solution-phase equilibrium [Zn(NH3)3(H2O)3]²⁺ ⇌ [Zn(NH3)3(OH)]⁺ + H⁺ + 2 H2O (solvent: water)
functional: ωB97M-V/SMD//B3LYP-D4 with no outer waters and a literature proton hydration energy
remark: this method missed its lab check; the method's mean absolute error on like measurements is 4.1 log units
pKa (25 °C): 3.9
standard Gibbs free energy of reaction at 25 °C: 22.2 kJ mol⁻¹

ionization equilibrium C2H7NO ⇌ H⁺ + C2H6NO⁻ (aqueous), ligand, in any protonation state: ethanolamine
functional: ωB97M-V/C-PCM//B3LYP-D4 with no outer waters and a literature proton hydration energy
remark: the same calculation in ωB97M-V/SMD missed its lab check
pKa (25 °C): 28.1

equilibrium [Ge(HO2)(OH)4]⁻(aq) + H2O ⇌ [Ge(HO2)(OH)5]²⁻(aq) + H⁺(aq), ligand, in any protonation state: peroxide
functional: PBE0-D3(BJ)/SMD//B3LYP-D4 with no outer waters and a literature proton hydration energy
remark: the same calculation in ωB97M-V/SMD missed its lab check; the method's mean absolute error on like measurements is 4.1 log units
pKa (25 °C): 20.4

the aqueous equilibrium [VO2(C3H4O4)(H2O)3]⁺ ⇌ [VO(C3H2O4)(OH)(H2O)2] + H2O + H⁺, ligand, in any protonation state: malonate
functional: ωB97M-V/SMD//B3LYP-D4 with 12 explicit outer waters
remark: this method missed its lab check; the method's mean absolute error on like measurements is 1.6 log units
pKa (25 °C): -4.6
standard Gibbs free energy of reaction at 25 °C: -26.0 kJ mol⁻¹

aqueous equilibrium [Ce(HO2)(H2O)7]³⁺ ⇌ [Ce(O2)(H2O)6]²⁺ + H2O + H⁺, ligand, in any protonation state: peroxide
functional: ωB97M-V/SMD//B3LYP-D4 with 12 explicit outer waters
remark: this method missed its lab check; the method's mean absolute error on like measurements is 1.6 log units
pKa (25 °C): 1.8
standard Gibbs free energy of reaction at 25 °C: 10.3 kJ mol⁻¹

the aqueous equilibrium [NbO(OH)2(H2O)3]⁺ ⇌ [NbO(OH)3(H2O)2] + H⁺
functional: ωB97M-V/SMD//B3LYP-D4 with no outer waters and a literature proton hydration energy
remark: this method missed its lab check; the method's mean absolute error on like measurements is 4.1 log units
pKa (25 °C): -1.3
standard Gibbs free energy of reaction at 25 °C: -7.7 kJ mol⁻¹

the aqueous equilibrium [VO(O2)(OH)(H2O)3] ⇌ [VO(O2)(OH)2]⁻ + 2 H2O + H⁺, ligand, in any protonation state: peroxide
functional: ωB97M-V/C-PCM//B3LYP-D4 with no outer waters and a literature proton hydration energy
remark: the same calculation in ωB97M-V/SMD missed its lab check
pKa (25 °C): -6.8

the aqueous equilibrium C5H6N⁺ ⇌ C5H5N + H⁺, ligand, in any protonation state: pyridine
functional: r²SCAN-D4/SMD//B3LYP-D4 with no outer waters and a literature proton hydration energy
remark: the same calculation in ωB97M-V/SMD missed its lab check; the method's mean absolute error on like measurements is 3.4 log units
pKa (25 °C): 5.1

loss of H⁺ from [Ag(NH3)(H2O)]⁺ to give [Ag(NH3)(OH)] in water
functional: r²SCAN-D4/SMD//B3LYP-D4 with 12 explicit outer waters
remark: the same calculation in ωB97M-V/SMD missed its lab check; the method's mean absolute error on like measurements is 2.6 log units
pKa (25 °C): 5.0

protolytic equilibrium [HfF(OH)3(H2O)3] ⇌ [HfF(OH)4(H2O)2]⁻ + H⁺ in aqueous medium
functional: r²SCAN-D4/SMD//B3LYP-D4 with 12 explicit outer waters
remark: the same calculation in ωB97M-V/SMD missed its lab check; the method's mean absolute error on like measurements is 2.6 log units
pKa (25 °C): 7.7

ionization equilibrium [TeF6(OH)]⁻ ⇌ H⁺ + [TeOF6]²⁻ in water
functional: ωB97M-V/SMD//B3LYP-D4 with no outer waters and a literature proton hydration energy
remark: this method missed its lab check; the method's mean absolute error on like measurements is 4.1 log units
pKa (25 °C): 1.7
standard Gibbs free energy of reaction at 25 °C: 9.6 kJ mol⁻¹

the aqueous equilibrium [SnCl(OH)3(H2O)2] ⇌ [SnCl(OH)4(H2O)]⁻ + H⁺
functional: r²SCAN-D4/SMD//B3LYP-D4 with no outer waters and a literature proton hydration energy
remark: the same calculation in ωB97M-V/SMD missed its lab check; the method's mean absolute error on like measurements is 4.0 log units
pKa (25 °C): 4.9

protolytic equilibrium [Ni(C2O4)(H2O)4] ⇌ [Ni(C2O4)(OH)(H2O)3]⁻ + H⁺ in aqueous medium, ligand, in any protonation state: oxalate
functional: r²SCAN-D4/SMD//B3LYP-D4 with 12 explicit outer waters
remark: the same calculation in ωB97M-V/SMD missed its lab check; the method's mean absolute error on like measurements is 2.6 log units
pKa (25 °C): 7.2

ionization equilibrium C4H7NO4 ⇌ H⁺ + C4H6NO4⁻ (aqueous), ligand, in any protonation state: iminodiacetate
functional: r²SCAN-D4/SMD//B3LYP-D4 with no outer waters and a literature proton hydration energy
remark: the same calculation in ωB97M-V/SMD missed its lab check; the method's mean absolute error on like measurements is 3.4 log units
pKa (25 °C): 3.2

protolytic equilibrium [Ge(C6H6O7)(OH)2(H2O)] ⇌ [Ge(C6H5O7)(OH)2(H2O)]⁻ + H⁺ in aqueous medium, ligand, in any protonation state: citrate
functional: r²SCAN-D4/SMD//B3LYP-D4 with no outer waters and a literature proton hydration energy
remark: the same calculation in ωB97M-V/SMD missed its lab check; the method's mean absolute error on like measurements is 4.0 log units
pKa (25 °C): -3.0

ionization equilibrium [PO2(OH)2]⁻ ⇌ H⁺ + [PO3(OH)]²⁻ in water
functional: LC-ωPBE-D3(BJ)/SMD//B3LYP-D4 with no outer waters and a literature proton hydration energy
remark: the same calculation in ωB97M-V/SMD missed its lab check; the method's mean absolute error on like measurements is 4.1 log units
pKa (25 °C): 13.7

aqueous-phase deprotonation [ZrF(OH)(H2O)6]²⁺ → [ZrF(OH)2(H2O)4]⁺ + H⁺ + H2O
functional: r²SCAN-D4/SMD//B3LYP-D4 with 12 explicit outer waters
remark: the same calculation in ωB97M-V/SMD missed its lab check; the method's mean absolute error on like measurements is 2.6 log units
pKa (25 °C): 2.1

dissociation of [Ru(NH3)3(H2O)3]³⁺ into [Ru(NH3)3(OH)(H2O)2]²⁺ and H⁺ in water
functional: r²SCAN-D4/SMD//B3LYP-D4 with 12 explicit outer waters
remark: the same calculation in ωB97M-V/SMD missed its lab check; the method's mean absolute error on like measurements is 2.6 log units
pKa (25 °C): -2.1

ionization equilibrium [MoO2F2(OH)(H2O)]⁻ ⇌ H⁺ + [MoO3F2(H2O)]²⁻ in water
functional: ωB97M-V/SMD//B3LYP-D4 with 12 explicit outer waters
remark: this method missed its lab check; the method's mean absolute error on like measurements is 1.6 log units
pKa (25 °C): 2.6
standard Gibbs free energy of reaction at 25 °C: 15.1 kJ mol⁻¹

acid–base equilibrium [Cr(OH)(H2O)5]²⁺ ⇌ H⁺ + [Cr(OH)2(H2O)4]⁺ in aqueous medium
functional: r²SCAN-D4/SMD//B3LYP-D4 with 12 explicit outer waters
remark: the same calculation in ωB97M-V/SMD missed its lab check; the method's mean absolute error on like measurements is 2.6 log units
pKa (25 °C): 3.1

formation of [FeCl2(OH)(H2O)]⁻ from [FeCl2(H2O)4] in aqueous solution with release of 2 H2O and one H⁺
functional: ωB97M-V/C-PCM//B3LYP-D4 with no outer waters and a literature proton hydration energy
remark: the same calculation in ωB97M-V/SMD missed its lab check
pKa (25 °C): 7.3

ionization equilibrium [NbOF2(OH)2(H2O)]⁻ ⇌ H⁺ + [NbOF2(OH)3]²⁻ in water
functional: ωB97M-V/SMD//B3LYP-D4 with 12 explicit outer waters plus a DLPNO-CCSD(T) correction found without them
remark: the same calculation in ωB97M-V/SMD missed its lab check; the method's mean absolute error on like measurements is 1.9 log units
pKa (25 °C): 8.6

acid–base equilibrium [In(HSO4)(H2O)5]²⁺ ⇌ H⁺ + [In(SO4)(H2O)5]⁺ in aqueous medium, ligand, in any protonation state: sulfate
functional: ωB97M-V/SMD//B3LYP-D4 with 12 explicit outer waters plus a DLPNO-CCSD(T) correction found without them
remark: the same calculation in ωB97M-V/SMD missed its lab check; the method's mean absolute error on like measurements is 1.9 log units
pKa (25 °C): -4.3

aqueous-phase deprotonation [Mn(NH3)3(H2O)3]²⁺ → [Mn(NH3)3(OH)(H2O)]⁺ + H⁺ + H2O
functional: r²SCAN-D4/SMD//B3LYP-D4 with 12 explicit outer waters
remark: the same calculation in ωB97M-V/SMD missed its lab check; the method's mean absolute error on like measurements is 2.6 log units
pKa (25 °C): 7.3

protolytic equilibrium [Ge(C2H4NO2)(OH)3(H2O)] ⇌ [Ge(C2H4NO2)(OH)4]⁻ + H⁺ in aqueous medium, ligand, in any protonation state: glycinate
functional: PBE0-D3(BJ)/SMD//B3LYP-D4 with no outer waters and a literature proton hydration energy
remark: the same calculation in ωB97M-V/SMD missed its lab check; the method's mean absolute error on like measurements is 4.1 log units
pKa (25 °C): 6.7

protolytic equilibrium [NbO(C2O4)(OH)(H2O)2] ⇌ [NbO(C2O4)(OH)2(H2O)]⁻ + H⁺ in aqueous medium, ligand, in any protonation state: oxalate
functional: ωB97M-V/SMD//B3LYP-D4 with 12 explicit outer waters plus a DLPNO-CCSD(T) correction found without them
remark: the same calculation in ωB97M-V/SMD missed its lab check; the method's mean absolute error on like measurements is 1.9 log units
pKa (25 °C): 1.4

loss of H⁺ from [Sc(OH)2(H2O)4]⁺ to give [Sc(OH)3(H2O)3] in water
functional: ωB97M-V/SMD//B3LYP-D4 with no outer waters and a literature proton hydration energy
remark: this method missed its lab check; the method's mean absolute error on like measurements is 4.1 log units; a structure keeps a stray imaginary mode
pKa (25 °C): 6.3
standard Gibbs free energy of reaction at 25 °C: 36.0 kJ mol⁻¹

acid–base equilibrium [In(OH)(H2O)5]²⁺ ⇌ H⁺ + [In(OH)2(H2O)4]⁺ in aqueous medium
functional: DLPNO-CCSD(T)/CBS//B3LYP-D4 plus ωB97M-V/SMD solvation with no outer waters and a literature proton hydration energy
remark: the same calculation in ωB97M-V/SMD missed its lab check; the method's mean absolute error on like measurements is 4.4 log units
pKa (25 °C): 2.1

the aqueous equilibrium C4H3O4⁻ ⇌ C4H2O4²⁻ + H⁺, ligand, in any protonation state: maleate
functional: r²SCAN-D4/SMD//B3LYP-D4 with no outer waters and a literature proton hydration energy
remark: the same calculation in ωB97M-V/SMD missed its lab check; the method's mean absolute error on like measurements is 3.4 log units
pKa (25 °C): 8.7

protolytic equilibrium [MnO2(OH)2] ⇌ [MnO3(OH)]⁻ + H⁺ in aqueous medium
functional: PBE0-D3(BJ)/SMD//B3LYP-D4 with no outer waters and a literature proton hydration energy
remark: the same calculation in ωB97M-V/SMD missed its lab check; the method's mean absolute error on like measurements is 4.1 log units
pKa (25 °C): -0.2

ionization equilibrium [MoO3(H3SiO4)]⁻ ⇌ H⁺ + [MoO3(H2SiO4)]²⁻ in water, ligand, in any protonation state: silicate
functional: r²SCAN-D4/SMD//B3LYP-D4 with 12 explicit outer waters
remark: the same calculation in ωB97M-V/SMD missed its lab check; the method's mean absolute error on like measurements is 2.6 log units
pKa (25 °C): 8.6

the aqueous equilibrium [Al(C2H3O2)(H2O)5]²⁺ ⇌ [Al(C2H3O2)(OH)(H2O)4]⁺ + H⁺, ligand, in any protonation state: acetate
functional: r²SCAN-D4/SMD//B3LYP-D4 with no outer waters and a literature proton hydration energy
remark: the same calculation in ωB97M-V/SMD missed its lab check; the method's mean absolute error on like measurements is 4.0 log units
pKa (25 °C): 1.6